Calculated properties

| compound | symmetry | method | result |
|---|---|---|---|
| ScTlGe | F-43m | GGA-PBE | density of states within about 0.2 eV of the Fermi energy 0.904 states/eV per atom; Fermi velocity averaged over the Fermi surface 4.182 10⁵ m/s |
| Na2NbSbO6 | R-3 | AM05 | hole conductivity effective mass (directional harmonic mean) 2.598 m_e |